Computed values

At the LAK with a full core hole on r²SCAN geometries level, an O atom (of a hydroxyl; neighbours Zn at 1.92 Å (which has 4 O), Zn at 1.95 Å (4 O); H at 0.991 Å; 0.99 Å from the defect) at interstitial H (charge +1; as a hydroxyl; nearest metals Zn at 2.5 Å, Zn at 2.5 Å, Zn at 2.6 Å, Zn at 2.8 Å and Zn at 2.9 Å) in a-GaZnO (Ga:Zn = 1:5) (broadening width 1 eV, energies corrected to reproduce the experimental peak in ZnO) (remark: not checked against measurements; a learned potential made the glass; includes a lasting rearrangement of the glass) shows an absolute height of the 1st of 2 peaks in the oxygen K-edge absorption spectrum of 0.76 Mb and a maximum cross-section σ_max of O K-edge absorption peak 2 of 2 of 1.48 Mb. At the r²SCAN with a full core hole level, the mean spectrum of 8 random O atoms in amorphous 3:2:1 indium-gallium-zinc oxide (sample 4, generated by quenching, no defect introduced, smeared by 1 eV, energy axis anchored to the peak position measured for ZnO) (remark: not checked against measurements; a learned potential made the glass) shows an O K-edge peak absorption cross section (single peak) of 1.00 Mb.